Simulation summary

An In atom (bonded to 4 O; to 5 O without the defect; 2.44 Å from the defect) at an O vacancy (charge +2; the missing O was bonded to 2 In, 1 Ga and 1 Zn; nearest metals Ga at 2.1 Å, Zn at 2.4 Å, In at 2.4 Å, In at 2.7 Å and Ga at 3.0 Å) in a-InGaZnO (In:Ga:Zn = 2:1:2) was studied in LAK on r2SCAN geometries (remark: such values missed their lab check, which had only other elements; a learned potential made the glass; includes a lasting rearrangement of the glass), where its ¹¹⁵In nuclear quadrupole coupling constant (C_Q) equals 226 MHz.
Ga on Zr's site in monoclinic ZrO2 (space group P21/c) was studied in DFT-HSE06 (remark: a charge may not be stable; the host's gap may be too narrow; not checked against measurements), where its (-1/-3) defect level above the top of the valence band equals 5.27 eV and its (-1/-3) defect level below the bottom of the conduction band equals 0.01 eV.
Within HSE06 on r2SCAN geometries, a Zn atom (bonded to 4 O; 3.85 Å from the defect) at interstitial H (charge -1; as a hydroxyl; nearest metals Zn at 2.5 Å, In at 2.6 Å, In at 2.9 Å, In at 2.9 Å and In at 3.0 Å) in a-In-Zn-O (cation ratio In:Zn = 5:1) (remark: such values missed their lab check; a learned potential made the glass; it may ionize in a larger cell; metals trap two of the electrons, and in HSE06 such forms are almost never as stable as charge +1; the sign means little, as η is near 1) is found to have a ⁶⁷Zn C_Q of -27.4 MHz.
Within DFT-PBEsol, a (101) superlattice of rutile TiO2 and GeO2 (1 and 3 cation planes in turn, stress-free, space group P21/c, the ideal rutile cell's axes, single domain at 0 K and fixed strain) (remark: the same calculation in r2SCAN+rVV10 missed its lab check; undoped rutile TiO2 comes out much too soft) is found to have a lowest principal static k-value of 18.0, a second-largest principal static dielectric constant of 233 and a max. principal static k-value of 273.
a WSe₂ 6-layer with stacking sequence AbA/BcB/AbA/CaC/BcB/CaC (sites lettered from the bottom, anions in capitals) was studied in DFT (LDA) (remark: not checked against measurements; the LDA lacks long-range dispersion), where its interlayer E_bind (per interface) equals 12.44 meV/Å^2.
Ta at the coincidence interface of Cu(111) with Ta-terminated trigonal Ta2N(0001) (substituting for Cu 3.1 Å from the interface plane, one solute atom per 0.72 nm², matched at 13:9 surface cells, rotated by 13.9°, Ta2N strained by -1.2% and -1.2%) was studied in DFT-r2SCAN (remark: not checked against measurements; an idealized interface, with no sites tried inside the Ta2N), where its segregation energy from substitutional solution in bulk copper (negative when the solute is bound) equals -0.39 eV.
Within binary-encounter-Bethe (BEB) theory on G0W0 levels//ωB97X-D3(BJ), gaseous RuHCl (name: chlorohydridoruthenium) (remark: not checked against measurements; a ground state's spin is unsure) is found to have an electron collisional ionisation rate coefficient in a Maxwellian plasma with kT_e = 2 eV of 3.1e-16 m³/s, an electron collisional ionisation rate coefficient in a Maxwellian plasma with kT_e = 3 eV of 2.6e-15 m³/s, an electron collisional ionisation rate coefficient in a Maxwellian plasma with kT_e = 5 eV of 1.6e-14 m³/s and an electron collisional ionisation rate coefficient in a Maxwellian plasma with kT_e = 10 eV of 7.6e-14 m³/s.
Reacted MoF6 (turned into F6MoO (with O from the slab, on Zn)) on hydroxylated wurtzite ZnO(101̄0) with 3.0 on-top OH, 3.0 μ-OH and 3.0 H₂O per square nanometre (coverage 0.75 per nm²) was studied in r2SCAN on r2SCAN+rVV10 geometries (remark: other products may be lower), where its adsorption-induced vacuum level shift ΔE_vac (relative to the surface without adsorbate) equals 1.10 eV.
Within DFT (LDA), Se-substituted polar orthorhombic HfO₂ (Pca2_1) with Se on 1.56% of the anion sites (stress-free, Hf32O63Se cell, lowest unconstrained path found for polarization reversal in 32 formula units) (remark: not checked against measurements) is found to have a ferroelectric switching barrier of 43.8 meV per formula unit.
Within ωB97M-V/SMD//B3LYP-D4, the second intermediate in the aqueous oxidation of the Si-H bond of Si(SiH3)(SnH3)(OH)-H (a cluster model of SiGeSn) by peracetic acid (3 further explicit waters, etchant at 1 mol/L, multistep oxidation; at this point: adduct) is found to have a Si–H(leaving group) Wiberg bond index of 0.92, an IAO charge on the central Si atom of 0.58 e and an IAO charge q(H) of the leaving atom of -0.14 e.
Within r2SCAN-D4//ωB97X-D3(BJ), the gas-phase dissociative electron attachment e⁻ + Mg(SiMe3)Cl → Mg(SiMe3)⁻ + Cl (remark: not checked against measurements) is found to have a thermodynamic energy threshold E_thr at 0 K of 4.03 eV.
Within r2SCAN+rVV10, a surface Co atom (bonded to 9 Co, and to O of the adsorbate; 0.1 Å above the adsorbate-free surface's top heavy atom; one of 2 alike) beside intact adsorbed butanal on pristine cobalt (0001) substrate (coverage 1.19 per nm²) is found to have a d_min(Co–Co) of 2.42 Å, a largest bond length d(Co–Co) of 2.56 Å and a Co–O bond length to the adsorbate of 2.02 Å.
The band of the antisymmetric C-H stretch of CH3 bonded to Si (2 modes per cell) at the reacting site after the step SiH3CH3(g) → SiH3* + CH3* (at the two atoms of one dimer (bare Si and bare Ge)) on Si(001)-2×1 with all other surface sites capped by H (2.4 nm² cell) was studied in r2SCAN+rVV10 (remark: the product may have lower forms), where its intensity-weighted centroid of the harmonic frequencies equals 3101 cm^-1, its ν_anh (Morse estimate) equals 2973 cm^-1 and its ω_harm (D in place of H) equals 2295 cm^-1.
inward F diffusion at the δ-Ni₂Si(100) surface with Ni termination (axes b < a < c, 1.9 F atoms/nm², from its most stable site on the surface to that up to 2.15 Å deep) was studied in RPBE on rescaled rev-vdW-DF2 geometries (remark: not checked against measurements; the saddle leads to a state with a displaced host atom), where its energy barrier for the entire pathway, neglecting zero-point vibrational energy equals 3.84 eV.
Within r2SCAN ΔSCF on r2SCAN+rVV10 geometries, a Hf atom (bonded to H, 3 N and C, and to 2 Si of the surface) of intact adsorbed HfCp(NMe2)3 on pristine (001) facet of C54-type TiSi₂ (coverage 0.64 per nm²) (remark: its lab check passed, but had no case like this; the thin slab distorts; the surface is metastable, as it has a lower form; partly dissociated, with a bond stretched by over 18%; its calibration, in a metal, may not carry over; at best metastable, as a reacted form is lower; less sure for a transition metal in a compound) is found to have an EB(Hf 4f7/2) (EF = 0, calibrated to one experimental line) of 15.27 eV.
Within PBEsol on HSE06 geometries, the point defect Ca_Sn in rutile SnO₂ (charge +1, spin 3/2, about Cs symmetry, nucleus: Sn with 6 O at 2.00 to 2.13 Å, 2.13 Å from the atom with the most spin) (remark: the ground state is unsure; not a gapped ground state in this method; the isotropic part lacks core polarization) is found to have an isotropic component of the tin-119 hyperfine tensor of 58.9 MHz and a ¹¹⁹Sn dipolar hyperfine coupling T (A∥ = a_iso + 2T) of 1.10 MHz.